DFT results

| crystal | case | theory | E_strained − E_unstrained [meV atom⁻¹] | average of the two in-plane principal stresses (tension taken as positive) [GPa] |
|---|---|---|---|---|
| wurtzite ZnO | -2% biaxial strain in the (10-10) plane | r2SCAN meta-GGA | 5.471 | -3.663 |